First-principles data

crystal; space group; system; method; remark; result; experimental value
wurtzite beryllium telluride; P63mc; +2.4% biaxial strain in the (0001) plane, other dimensions held; N12-SX; -; theoretical direct gap E_g,dir 3.212 eV; unstrained BeTe (F-43m): smallest direct gap = 4.2 eV
InGaAlN3; Cm; +0.8% biaxial strain in the (010) plane; HSE06; -; theoretical E_gap 2.3 eV; -
TaRhNiCu; I-4m2; -; r²SCAN+rVV10; -; volume 13 Å3/atom; -
PtAgZn2; Fm-3m; -; LDA; -; theoretical E_gap 0.0 eV; -
Rh3AsP; I212121; +2.4% biaxial strain in the (100) plane, other dimensions held; r2SCAN; without LO-TO splitting; highest Γ-point phonon frequency 366 cm-1; -
ScAgCuCd; F-43m; -; vdW-DF-cx; -; "mean density of states in a window of roughly ±0.2 eV centred on E_F 0.635 states/eV per atom; average band velocity magnitude at E_F 5.041 10⁵ m/s"; -
wurtz-stannite Cu2CdSiS4; -; -; DD-r²SCANH; -; theoretical E_gap 2.5 eV; band gap = 2.45 eV (orthorhombic)
HgBe2S2Se; R3m; -; PET-OMAD-S (machine-learned potential); -; "single-crystal elastic constant C44 31.23 GPa; Poisson's ratio (Voigt–Reuss–Hill average) 0.299; isotropic aggregate V_P 4.495 km/s; S-wave velocity of the polycrystalline material 2.407 km/s; Debye temperature (elastic) 304.7 K"; -
ZrCo3Si2; P6/mmm; -; PBEsol; without LO-TO splitting; highest Γ-point phonon frequency 495 cm-1; -
GeSi4C; Cm; -; GFN1-xTB (tight binding); -; mean density of states in a window of roughly ±0.4 eV centred on E_F 0.142 states/eV per atom; -
ordered YIn1.5Ga1.5Sb4; P3m1; -; r2SCAN; -; "ρ 5.156 g/cm3; mean NN distance 2.777 Å; lattice parameter along the a axis 4.538 Å; c-axis lattice parameter 30.79 Å; mean Sb-site bond distance (CN = 4) 2.821 Å"; -
RuNiP; P-62m; -; MACE-MPA-0 (machine-learned potential); without LO-TO splitting; highest Γ-point phonon frequency 388 cm-1; -
Ta6C5; C2/m; +2% biaxial strain in the (001) plane; r2SCAN; -; lowest zone-center optical phonon frequency (negative if imaginary) 104.3 cm-1; -
TiWNbC3; P3m1; -; r2SCAN; -; lowest zone-center optical phonon frequency (negative if imaginary) 97.54 cm-1; -
Pb6CdSe7; I4/mmm; +1% biaxial strain in the (110) plane; PBEsol; -; theoretical direct gap E_g,dir 0.346 eV; -
LaAuO; P4/nmm; -; r2SCAN; -; theoretical E_gap 0.5 eV; -
palladium diphosphide; C2/c; -; r2SCAN; without LO-TO splitting; highest Γ-point phonon frequency 462 cm-1; -
Ti2Co3Al; P4/mmm; -; PET-OMat-S (machine-learned potential); -; "Voigt–Reuss–Hill shear modulus 76.86 GPa; Young's modulus E in the Hill approximation 198.7 GPa; single-crystal elastic constant C11 243.2 GPa; single-crystal elastic constant C12 119.0 GPa; single-crystal elastic constant C13 115.9 GPa; single-crystal elastic constant C33 250.4 GPa"; -
Ag2Zn3Al; R-3m; -; PBEsol; -; lowest zone-center optical phonon frequency (negative if imaginary) -44.56 cm-1; -
LaYAgAl; P4mm; -; r2SCAN; -; "ρ 5.878 g/cm3; mean NN distance 3.135 Å; lattice parameter along the a axis 3.626 Å; c-axis lattice parameter 7.794 Å; mean Al-site bond distance (CN = 13) 3.362 Å"; -
Li4AuNI2; Immm; -; PBEsol; -; compression modulus 32 GPa; -
Na2SrS2; P-3m1; -; r2SCAN; -; volume 25 Å3/atom; -
BaPdCdGa; R3m; +2% uniaxial strain along [0001]; HSE06; -; volume 27 Å3/atom; -
ordered CsO4I0.5Br0.5; I-4m2; +1% biaxial strain in the (001) plane; PBEsol; -; theoretical E_gap 2.5 eV; -